Calculated properties

formula; case; functional; remark; E_a relative to separately adsorbed reactants [eV]
IrCl(CO)3* + B* → Ir(CO)3* + BCl* on Ir(111) (21.3 B/nm² precoverage); 1.03 nm² cell; RPBE//rev-vdW-DF2; "the surface itself rearranges; an adsorbed state may be short-lived; the search may have missed a lower arrangement of the layer"; 0.75